Computed values

[r²SCAN] Sn₃AgBa [I4mm]: interband ε2 (0.5 eV) = 39, interband ε2 (0.75 eV) = 43, interband ε2 (1 eV) = 31, interband ε2 (1.25 eV) = 23, interband ε2 (1.5 eV) = 24, interband ε2 (2 eV) = 21
[r²SCAN+rVV10] ThAg₂SrBr₈ [P1̄]: formation energy = -1.50 eV per atom